Calculated properties

the (100) InTaO<sub>4</sub> surface (Cmmm) (6.8-Å-thick slab) was studied in r²SCAN+D3(BJ)-ATM, where its E<sub>vac</sub> − E<sub>CBM</sub> equals 5.74 eV.
Mg<sub>2</sub>Cd<sub>4</sub>Y<sub>3</sub>Ag<sub>3</sub> (Imm2) was studied in DFT-r2SCAN, where its electronic DOS in a window of about ±0.4 eV centered on the Fermi energy equals 0.401 states/eV per atom, its Hill-averaged shear modulus G<sub>H</sub> equals 25.60 GPa, its Hill Young's modulus E<sub>H</sub> equals 67.95 GPa, its enthalpy of mixing ΔH<sub>mix</sub> from the F-43m end members Mg<sub>2</sub>YAg and Cd<sub>2</sub>YAg equals 12.75 meV atom⁻¹, its polycrystalline Poisson's ratio ν (Hill average) equals 0.327 and its speed of sound (longitudinal, polycrystalline) equals 3.780 km s⁻¹.
The point defect S<sub>Se</sub> (site 1 of 2) in YCu<sub>2</sub>BiO<sub>2</sub>Se<sub>2</sub> (P4mm) (on 1 of 8 sublattice sites) was studied in DFT-HSE06, where its calculated largest energy gap near the Fermi level equals 1.429 eV and its calculated occupied-unoccupied gap equals 1.429 eV.
A neutral Ti vacancy in BaSrTiSe4 (P21/m) (28-atom cell, from the pure elements) was studied in PET-MAD-S 1.6+D3(BJ) (machine-learned potential), where its E<sub>form</sub> equals 5.95 eV.
A 2D slab of PdSnSe<sub>3</sub> (P2<sub>1</sub>/m) (thickness 1 layer) was studied in DFT (LDA) (remark: doubtful: it includes the strain energy of another functional's geometry), where its formation enthalpy equals -0.30 eV per atom.
Within DFT-PBEsol, the (010) surface of Ba2SrSn2Sb4 (C2/m) (10.7 Å film) is found to have an electronic DOS in a window of about ±0.2 eV centered on the Fermi energy of 0.245 states/eV per atom.
A neutral Pd vacancy (site 3 of 4) in MgHf2Pd9 (P4/mmm) (24-atom cell) was studied in SCAN+rVV10, where its electronic DOS in a window of about ±0.4 eV centered on the Fermi energy equals 0.485 states/eV per atom.
the (001) Ag<sub>4</sub>Cu surface (Cmcm) (4.0-Å-thick slab) was studied in DFT (LDA) (remark: doubtful: the k-mesh, or the interpolation on it, may be too coarse), where its electronic DOS in a window of about ±0.2 eV centered on the Fermi energy equals 0.377 states/eV per atom.
Within DFT (LDA), the (101) surface of Pb2SSe (I41/amd) (10.7 Å film) is found to have an ionisation energy of 4.76 eV.
Au<sub>3</sub>Cu<sub>8</sub> (C2/m) was studied in r²SCAN+SOC, where its calculated band gap equals 0.00 eV.
The (100) surface of Ni7GaAs2 (I4/mmm) (3.6 Å film) was studied in DFT-PBEsol (remark: doubtful: the cells may differ in a second way, such as a distortion that only some of them made, so their differences needn't come from the stated change), where its work function φ equals 4.72 eV.
The point defect As<sub>Te</sub> (site 1 of 2) in ordered CdSe<sub>0.6</sub>Te<sub>0.4</sub> (Cm) (on 1 of 6 sublattice sites) was studied in DFT-HSE06, where its calculated occupied-unoccupied gap equals 0.000 eV.
Within DFT (LDA), the point defect Pb<sub>Sb</sub> (site 2 of 4) in a sheet of ordered Sb<sub>2</sub>Se<sub>1.5</sub>Te<sub>1.5</sub> (on 1 of 8 sublattice sites) is found to have a calculated largest energy gap near the Fermi level of 0.479 eV and a calculated occupied-unoccupied gap of 0.000 eV.
A film with its surfaces parallel to the (10-11) planes of Pt<sub>2</sub>B (thickness ≈ 10 Å, Pd substituted for the outermost Pt) was studied in DFT-PBEsol, where its calculated band gap equals 0.00 eV.
Within DFT-r2SCAN, the point defect F<sub>O</sub> (next to 1 Nb and 2 Ru) in RuNbO<sub>4</sub> (P-42<sub>1</sub>m) (on 1 of 16 sublattice sites) is found to have an electronic DOS in a window of about ±0.4 eV centered on the Fermi energy of 0.336 states/eV per atom.
ordered In<sub>0.125</sub>Ga<sub>0.875</sub>P (Amm2) was studied in DFT-PBEsol, where its a-axis length equals 7.774 Å, its b-axis lattice constant equals 7.771 Å and its c equals 10.98 Å.